Simulation summary

## bare Cu(111) surface versus a methylated amorphous SiO2 surface used to model SiOCH, with 2.8 Si-CH3 and 1.4 OH per nm², initial uptake of bis(cyclopentadienyl)ruthenium after the inhibitor aniline (100 Pa; a layer with a one-molecule gap in each cell wherever it stays), precursor supplied at 10 Pa
transition-state theory on rev-vdW-DF2//r2SCAN+rVV10 (no better than guessing on published processes) results
remark: this method missed its lab check on sticking probabilities; first steps on ideal surfaces, not a film's selectivity; one patch of a glass that a learned potential made; the slab may have a lower form; this approach missed its lab check on selectivity; uptake on Cu(111) is rough; uptake on SiOCH is rough
log10 of the relative uptake rate on Cu(111) versus SiOCH at 150 °C: 14.1
log10 of the relative uptake rate on Cu(111) versus SiOCH at 250 °C: 10.6
log10 of the relative uptake rate on Cu(111) versus SiOCH at 350 °C: 8.5